{"formula": "InGaZnO4 in the amorphous state", "case": "O atom (bonded to 2 In and 1 Ga; 3.77 Å from the defect) (the higher in coupling of 2 such) at interstitial H (charge +1; as a hydroxyl; nearest metals Ga at 2.3 Å, In at 2.7 Å, In at 2.8 Å, Ga at 2.8 Å and In at 3.0 Å)", "xc": "DFT (r2SCAN)", "remark": "such values missed their lab check; a learned potential made the glass", "¹⁷O C_Q [MHz]": 5.85, "ηQ": 0.73}